Simulation summary

[r2SCAN] YSi3 [I4/mmm], (001) surface: surface energy γ = 1.13 J m-2
[r2SCAN] SnSi2N2 [Cmc21], (310) surface: surface energy γ = 1.54 J m-2
[r²SCAN+rVV10] TlBa6Ag3Te14 [P63/mcm], (0001) surface (remark: may be polar): surface energy γ = 0.57 J m-2
[r2SCAN] VB3 [C2/m], (001) surface: surface energy γ = 2.87 J m-2
[r²SCAN+rVV10] Sr7LaO8 [Fm-3m], (100) facet: surface energy γ = 0.62 J m-2
[r²SCAN+rVV10] Pt4Zn3Ga [Pmmm], (011) facet: surface energy γ = 1.58 J m-2
[r²SCAN+U] FeCrO3 [R32], (11-20) facet (remark: may be polar): surface energy γ = 1.77 J m-2
[r2SCAN] ZnSiS3 [P42/mnm], (203) facet (remark: perhaps lowered by a distortion): surface energy γ = 0.42 J m-2
[PBEsol] CrTaN2 [P63/mmc], (21-30) surface: surface energy γ = 2.65 J m-2
[r²SCAN+rVV10] TlPrTe2 [R-3m], (0001) facet: surface energy γ = 0.31 J m-2
[r²SCAN+rVV10] CsW2(NO2)F14 [P-1], (10-2) facet (remark: perhaps lowered by a distortion): surface energy γ = 0.18 J m-2
[r2SCAN] Be2ZrGeN4 [I-42m], (001) facet: surface energy γ = 1.73 J m-2